Calculated properties

formula & theory & remark & result \\
\hline
Ni₃B(001) contact to NaHoS₂(0001) & r2SCAN+rVV10 with HSE06 band edges & this method failed a lab check: a barrier's change between two metals on one substrate; 4f levels left out & electron barrier height 0.55 eV; hole barrier height 2.56 eV \\
LuSi on AlN(0001) & r2SCAN with HSE06 band edges & this method failed its lab check & electron barrier height 2.04 eV; hole barrier height 3.57 eV \\
vertical PtTe₂/MoSe₂ heterostructure of monolayers & HSE06 with r2SCAN's spin-orbit shift & - & theoretical bandgap of MoSe₂ 1.795 eV; theoretical bandgap of PtTe₂ 0.646 eV \\
Cu₃Al(001)/GaP(110) interface & r2SCAN+rVV10 & this method failed a lab check: work of separation & interfacial work of separation 1.44 J m-2 \\
GeO₂(101) (rutile type)/Pd(001) interface & r2SCAN+rVV10 & this method failed a lab check: a work of adhesion's change between two substrates & interfacial work of separation 1.63 J m-2; work of adhesion (limited to the metal's work of cohesion) 1.63 J m-2; wetting angle 103 degrees \\
CuAlSe₂(110)/ZnSe(110) heterointerface & r2SCAN+rVV10 with HSE06 band edges & - & valence band offset Ev(CuAlSe₂) − Ev(ZnSe) 0.37 eV; conduction band offset Ec(CuAlSe₂) − Ec(ZnSe) 0.33 eV \\
CoO-terminated delafossite-structured PtCoO₂(011̄1)/TiAl(101) interface & r2SCAN+rVV10 & this method failed its lab check & interfacial work of separation 3.64 J m-2; work of adhesion (limited to the metal's work of cohesion) 3.64 J m-2; wetting angle 39 degrees \\
Al₂O₃(0001) (corundum type)/RuAl(110) interface & r2SCAN+rVV10 & this method failed a lab check: a work of adhesion's change between two substrates & interfacial work of separation 1.38 J m-2; work of adhesion (limited to the metal's work of cohesion) 1.38 J m-2; wetting angle 119 degrees \\
Pb-terminated tetragonal perovskite-structured PbTiO₃(100)/Re(0001) interface & r2SCAN+rVV10 with HSE06 band edges & - & electron barrier height 0.82 eV \\
4H-SiC covered by amorphous Si₀.₉Ti₀.₁O₁.₇₁N₀.₁₉ & r2SCAN with hybrid band edges & a learned potential made the glass; this method failed a lab check: barrier for electrons & conduction band offset Ec(Si₀.₉Ti₀.₁O₁.₇₁N₀.₁₉) − Ec(4H-SiC) 2.131 eV \\
monolayer PbI2 on PtTe & r2SCAN+rVV10 with HSE06 band edges & this method failed a lab check: a barrier's change between two contacts, against spectra & hole barrier height 2.023 eV \\
scheelite-structured PbWO₄(101)/TiN(001) interface & r2SCAN+rVV10 & this method failed its lab check & interfacial work of separation 0.63 J m-2; work of adhesion (limited to the metal's work of cohesion) 0.63 J m-2; wetting angle 130 degrees \\
IrSn on Ga2AsP(001) & r2SCAN & - & interfacial energy γ 0.73 J m-2 \\
SnO(001)/P(010) heterointerface & r2SCAN+rVV10 with HSE06 band edges & - & valence band offset Ev(SnO) − Ev(P) 0.11 eV; conduction band offset Ec(SnO) − Ec(P) -0.04 eV \\
Nb₃Au/6H-SiC(0001) & r2SCAN & - & interfacial energy γ 1.67 J m-2 \\
Al0.625Ga0.375As/GaAs0.8125P0.1875 on GaAs(001) & HSE06 + spin-orbit coupling & - & conduction band offset Ec(GaAs₀.₈₁₂₅P₀.₁₈₇₅) − Ec(Al₀.₆₂₅Ga₀.₃₇₅As) -0.192 eV; valence band offset Ev(Al₀.₆₂₅Ga₀.₃₇₅As) − Ev(GaAs₀.₈₁₂₅P₀.₁₈₇₅) -0.303 eV; theoretical bandgap of Al₀.₆₂₅Ga₀.₃₇₅As 1.955 eV; theoretical bandgap of GaAs₀.₈₁₂₅P₀.₁₈₇₅ 1.459 eV \\
ThTe(110)/Sb₂Te₃(0001) interface & r2SCAN+rVV10 & this method failed a lab check: work of separation & interfacial work of separation 0.97 J m-2 \\
AuSn(101̄0)/Pt₂Si(101) interface & r2SCAN+rVV10 & - & interfacial work of separation 1.69 J m-2; d_min (film–substrate) 2.50 angstrom; ΔΦ (AuSn relative to Pt₂Si) -0.68 eV \\
GaP(100)/SmSF(001) heterointerface & r2SCAN+rVV10 with HSE06 band edges & 4f levels left out & valence band offset Ev(GaP) − Ev(SmSF) 1.86 eV; conduction band offset Ec(GaP) − Ec(SmSF) 2.04 eV \\
AlTi₄N₃(0001) contact to Ge₂Sb₂Te₅(0001) & r2SCAN+rVV10 with HSE06 band edges & this method failed a lab check: a barrier's change between two metals on one substrate & electron barrier height -0.15 eV; hole barrier height 0.48 eV \\
Ca(100)/Bi₂TeO₆(010) interface & r2SCAN+rVV10 & - & d_min (film–substrate) 2.13 angstrom; interface dipole potential -3.58 eV \\
Ta5Si3 on Si(111), with segregated La & r2SCAN with HSE06 band edges & this method failed its lab check & electron barrier height 0.20 eV; hole barrier height 0.92 eV \\
CuInSe₂(103)/CuGaSe₂(103) heterointerface, fit 3 & HSE06 & not checked against measurements & valence band offset Ev(CuInSe₂) − Ev(CuGaSe₂) 0.03 eV; conduction band offset Ec(CuInSe₂) − Ec(CuGaSe₂) -0.60 eV \\
cubic CdSe(110)/ZrSiO₄(100) heterointerface & r2SCAN+rVV10 with HSE06 band edges & - & valence band offset Ev(CdSe) − Ev(ZrSiO₄) 2.79 eV; conduction band offset Ec(CdSe) − Ec(ZrSiO₄) -2.31 eV \\
Fddd SrN6(011) on Fm-3m RbF(100) & r2SCAN+rVV10 & - & interfacial work of separation 0.25 J m-2; d_min (film–substrate) 2.37 angstrom; interface dipole potential 1.15 eV \\
P63/mmc Hf(10-11) on P-62m SrP(10-10) & r2SCAN+rVV10 & this method failed a lab check: work of separation & interfacial work of separation 2.33 J m-2 \\
MgSe₂(100)/RbCaF₃(100) interface & r2SCAN+rVV10 & - & interfacial work of separation 0.52 J m-2; d_min (film–substrate) 1.97 angstrom; interface dipole potential 2.19 eV \\
F-43m BN(110) on Pnma Bi2S3(100) & r2SCAN+rVV10 & - & interfacial work of separation 0.44 J m-2; d_min (film–substrate) 2.07 angstrom; interface dipole potential 0.82 eV \\
β-Al₁.₂₅In₀.₂₅Ga₀.₅O₃–β-(AlₓIn₁₋ₓ)₂O₃ (x = 0.75) heterointerface on a (2̄01) β-Al₁.₅In₀.₅O₃ substrate & a dielectric-dependent hybrid + spin-orbit coupling & - & conduction band offset Ec(β-Al₁.₅In₀.₅O₃) − Ec(β-Al₁.₂₅In₀.₂₅Ga₀.₅O₃) 0.268 eV; theoretical bandgap of β-Al₁.₂₅In₀.₂₅Ga₀.₅O₃ 5.926 eV; theoretical bandgap of β-Al₁.₅In₀.₅O₃ 6.111 eV \\
V₆Si₅(010)/hexagonal CdSe(112̄0) interface & r2SCAN+rVV10 & this method failed a lab check: work of separation & interfacial work of separation 1.36 J m-2 \\
V₂C/GaAs(100) & r2SCAN & - & interfacial energy γ 1.56 J m-2 \\
crystalline Ir₃Cu gate electrode on amorphous HfO₂, interfacial oxygen 2 nm⁻² & r2SCAN & a learned potential made the glass & separated-electrode WF 5.739 eV; work of separation W_sep without relaxation 1.431 J m-2 \\